DFT results

| Formula | Case | Method | Remark | one third of the trace of the optical dielectric tensor |
|---|---|---|---|---|
| P42/nmc ZrO2 containing 3.12% uncompensated V_O per O site | epitaxially constrained to the polar phase's 0% biaxially strained (111) plane, in its own most stable orientation, Zr32O62 cell | r²SCAN | not checked against measurements | 5.53 |
| aluminum-doped tetragonal HfO2 (space group P42/nmc) with Al on 6.25% of its cation sites and compensating vacancies on 1.56% of its O sites | Hf30Al2O63 SQS supercell, one configuration, matched to the polar phase's (111) plane at -3% biaxial strain, own lowest-energy orientation | r²SCAN+rVV10 | not checked against measurements; the tetragonal cell is distorted, and is tetragonal only on average | 4.55 |
| Zn-doped m-ZrO2 (P21/c), 3.12 cat% Zn, with 1.56% compensating O vacancies | fully relaxed Zr31ZnO63 supercell, one special quasi-random structure | LDA | not checked against measurements | 5.25 |
| Al,F-codoped polar orthorhombic HfO2 (Pca2₁) with Al on 3.12% of cation sites and F on 1.56% of anion sites | fully relaxed Hf31AlO63F supercell, one special quasi-random structure | PBEsol | not checked against measurements | 5.05 |
| monoclinic (P21/c) HfO2 with Yb on 18.8% of the cation sites and compensating vacancies on 4.69% of the O sites | stress-free, one quasi-random Hf26Yb6O61 cell | r²SCAN | not checked against measurements | 4.35 |
| Al,Y-codoped t-Hf0.5Zr0.5O2 (P42/nmc) with 3.12% Al and 3.12% Y on the cation sublattice and 1.56% of O sites vacant for charge compensation | fully relaxed Hf15Zr15AlYO63 supercell, one special quasi-random structure | LDA | not checked against measurements | 5.29 |
| Gd/Ta co-doped tetragonal Hf0.5Zr0.5O2 (P42/nmc) with 6.25% Gd and 6.25% Ta on the cation sites | fully relaxed Hf14Zr14Gd2Ta2O64 supercell, one special quasi-random structure | r²SCAN | not checked against measurements; the tetragonal cell is distorted, and is tetragonal only on average | 4.87 |
| calcium-doped tetragonal HfO2 (space group P42/nmc) with Ca on 9.38% of its cation sites and compensating vacancies on 4.69% of its O sites | fully relaxed Hf29Ca3O61 supercell, one special quasi-random structure | r²SCAN | not checked against measurements; the tetragonal cell is distorted, and is tetragonal only on average; the cell is held, and may deform if free; nearer to cubic than to tetragonal | 4.54 |
| tetragonal (P42/nmc) Hf0.5Zr0.5O2 with Gd on 6.25% of the cation sites and compensating vacancies on 1.56% of the O sites | clamped to the polar phase's (001) plane at -3% biaxial strain, in its own lowest orientation, one quasi-random Hf15Zr15Gd2O63 cell | r²SCAN | not checked against measurements | 4.85 |
| monoclinic Hf0.5Zr0.5O2 (P21/c) alloyed with Ga and V at 9.38% and 9.38% of the metal sites, respectively | fully relaxed Hf13Zr13Ga3V3O64 supercell, one special quasi-random structure | HSE06 | not checked against measurements | 4.52 |
| monoclinic ZrO2 (P21/c) alloyed with Sc and Nb at 6.25% and 6.25% of the metal sites, respectively | fully relaxed Zr28Sc2Nb2O64 supercell, one special quasi-random structure | PBEsol | not checked against measurements | 5.40 |
| tetragonal ZrO2 (P42/nmc) with Ge on 6.25% of cation sites in a layer-by-layer filling of adjacent cation planes normal to the polar phase's b axis | unstrained Zr30Ge2O64 supercell | LDA | not checked against measurements | 5.53 |
| erbium-doped tetragonal Hf0.5Zr0.5O2 (space group P42/nmc) with Er on 6.25% of its cation sites and compensating vacancies on 1.56% of its O sites | fully relaxed Hf15Zr15Er2O63 supercell, one special quasi-random structure | HSE06 | not checked against measurements | 4.55 |
| Ba-substituted polar orthorhombic ZrO2 with Ba on 6.25% of cation sites and 3.12% of the O sites vacant to compensate it | fully relaxed Zr30Ba2O62 supercell, one special quasi-random structure | r²SCAN | not checked against measurements | 4.95 |
| monoclinic (P21/c) HfO2 with La on 6.25% and Sc on 6.25% of cation sites and compensating vacancies on 3.12% of O sites | fully relaxed Hf28La2Sc2O62 supercell, one special quasi-random structure | r²SCAN+rVV10 | not checked against measurements | 4.53 |
| strontium-doped tetragonal ZrO2 (space group P42/nmc) with Sr on 9.38% of its cation sites and compensating vacancies on 4.69% of its O sites | fully relaxed Zr29Sr3O61 supercell, one special quasi-random structure | r²SCAN | not checked against measurements; the tetragonal cell is distorted, and is tetragonal only on average; the cell is held, and may deform if free; nearer to cubic than to tetragonal | 4.88 |
| tetragonal (P42/nmc) ZrO2 with La on 6.25% of the cation sites, Gd on 6.25% of the cation sites and compensating vacancies on 3.12% of the O sites | stress-free, one quasi-random Zr28La2Gd2O62 cell | PBEsol | not checked against measurements | 5.45 |
| Cr-substituted polar orthorhombic Hf0.5Zr0.5O2 with Cr on 12.5% of cation sites and 3.12% of the O sites vacant to compensate it | fully relaxed Hf14Zr14Cr4O62 supercell, one special quasi-random structure | r²SCAN+rVV10 | not checked against measurements | 4.97 |
| tetragonal ZrO2 (P42/nmc) with cation sites 3.12% occupied by Ge and O sites 1.56% vacant, uncompensated | fully relaxed Zr31GeO63 supercell, one special quasi-random structure | r²SCAN | not checked against measurements | 5.12 |
| tetragonal (P42/nmc) HfO2 with Ge on 25% of the cation sites | stress-free, one quasi-random Hf24Ge8O64 cell | r²SCAN | not checked against measurements; the tetragonal cell is distorted, and is tetragonal only on average; the cell is held, and may deform if free | 4.54 |
| tetragonal (P42/nmc) ZrO2 with Sr on 3.12% of the cation sites and W on 3.12% of the cation sites | stress-free, one quasi-random Zr30SrWO64 cell | r²SCAN | not checked against measurements | 5.03 |
| lanthanum-doped tetragonal ZrO2 (space group P42/nmc) with La on 12.5% of its cation sites and compensating vacancies on 3.12% of its O sites | Zr28La4O62 SQS supercell, one configuration, matched to the polar phase's (001) plane at -2% biaxial strain, own lowest-energy orientation | r²SCAN+rVV10 | not checked against measurements; the tetragonal cell is distorted, and is tetragonal only on average | 5.00 |
| Y/Ta co-doped tetragonal Hf0.5Zr0.5O2 (P42/nmc) with 3.12% Y and 3.12% Ta on the cation sites | fully relaxed Hf15Zr15YTaO64 supercell, one special quasi-random structure | r²SCAN | not checked against measurements | 4.90 |
| barium-doped tetragonal HfO2 (space group P42/nmc) with Ba on 3.12% of its cation sites and compensating vacancies on 1.56% of its O sites | Hf31BaO63 SQS supercell, one configuration, matched to the polar phase's (111) plane at -1% biaxial strain, own lowest-energy orientation | r²SCAN+rVV10 | not checked against measurements; the tetragonal cell is distorted, and is tetragonal only on average | 4.75 |
| tetragonal Hf0.5Zr0.5O2 in P42/nmc with Y at 6.25% of the cation sites, compensating O vacancies at 1.56% and non-compensating O vacancies at 3.12% of the O sites | fully relaxed Hf15Zr15Y2O61 supercell, one special quasi-random structure | r²SCAN+rVV10 | not checked against measurements | 5.23 |
| polar orthorhombic (Pca21) ZrO2 with Mg on 3.12% of the cation sites and Mo on 3.12% of the cation sites | stress-free, one quasi-random Zr30MgMoO64 cell | LDA | not checked against measurements | 5.61 |
| Pb-substituted polar orthorhombic Hf0.5Zr0.5O2 with Pb on 9.38% of cation sites and 4.69% of the O sites vacant to compensate it | fully relaxed Zr15Hf14Pb3O61 supercell, one special quasi-random structure | HSE06 | not checked against measurements | 4.67 |
| Pca2₁ HfO2 with 6.25% C on the cation sites | fully relaxed Hf30C2O64 supercell, one special quasi-random structure | r²SCAN | not checked against measurements | 4.56 |
| Nd-substituted polar orthorhombic ZrO2 with Nd on 6.25% of cation sites and 1.56% of the O sites vacant to compensate it | fully relaxed Zr30Nd2O63 supercell, one special quasi-random structure | r²SCAN+rVV10 | not checked against measurements | 5.00 |
| tetragonal (P42/nmc) ZrO2 with Ca on 3.12% of the cation sites and compensating vacancies on 1.56% of the O sites | clamped to the polar phase's (001) plane at 0% biaxial strain, in its own lowest orientation, one quasi-random Zr31CaO63 cell | r²SCAN | not checked against measurements | 4.98 |
| monoclinic P21/c phase of HfO2 with 12.5% substitutional Mo on the cation sublattice, compensated by vacancies on 6.25% of the same sublattice | fully relaxed Hf26Mo4O64 supercell, one special quasi-random structure | LDA | not checked against measurements | 5.38 |
| Pca2₁ HfO2 with Gd on 3.12% and Ta on 3.12% of the cation sites | fully relaxed Hf30GdTaO64 supercell, one special quasi-random structure | HSE06 | not checked against measurements | 4.43 |